DFT results

Calculations on monoclinic W-Ni-Rh compound WNi₅Rh₂ (C2/m) with DFT (r2SCAN) yield a mean Bader basin volume (W) of 13.1 Å³, a mean Bader basin volume (Ni) of 10.8 Å³ and a mean Bader basin volume (Rh) of 14.6 Å³. With DFT (r2SCAN), we obtain for monoclinic Ag₃IF₂ (C2/m) a mean Bader basin volume (Ag) of 20.8 Å³, a mean Bader basin volume (I) of 38.4 Å³ and a mean Bader basin volume (F) of 13.9 Å³.